Task: estimate the r2SCAN result for an O atom (bonded to 2 Ga and 1 Zn; 3.49 Å from the defect) at an O vacancy (charge +2; the missing O was bonded to 1 In and 2 Zn; nearest metals In at 2.2 Å, Zn at 2.4 Å, Zn at 2.5 Å, Ga at 2.7 Å and Ga at 2.8 Å) in InGaZnO4 with an amorphous structure (remark: such values missed their lab check; a learned potential made the glass).
Answer: ¹⁷O quadrupolar coupling constant C_Q 6.32 MHz and asymmetry ηQ of the quadrupole coupling tensor 0.48